{"compound": "C-type CrP₃O₉", "method": "r2SCAN+U shifted to the HSE06 gap", "static refractive index n(0)": 1.65, "ε_inf": 2.71, "589 nm refractive index": 1.66, "long-wavelength birefringence": 0.026, "optical anisotropy Δn (589 nm)": 0.029, "Abbe value": 59}
{"compound": "triclinic Np₃RhTl₂O₁₂", "space_group": "P1", "method": "r2SCAN+U", "dNN(Rh–O) [Å]": 1.91, "dNN(Np–O) [Å]": 1.93, "dNN(Tl–O) [Å]": 2.71}
{"compound": "rhombohedral Au₁₂Cu₆Pd", "space_group": "R-3", "method": "r²SCAN", "avg. Bader charge (Pd) [e]": 0.07, "avg. Bader charge (Cu) [e]": 0.37, "avg. Bader charge (Au) [e]": -0.19}
{"compound": "monoclinic Y₃LuO₆", "space_group": "C2", "method": "r²SCAN", "shear modulus G [GPa]": 68.0, "elastic modulus (E) [GPa]": 178, "transverse contraction ratio": 0.31, "D_calc [g/cc]": 6.09, "bulk modulus B [GPa]": 153, "universal anisotropy index (5G_V/GR + KV/KR − 6)": 0.10}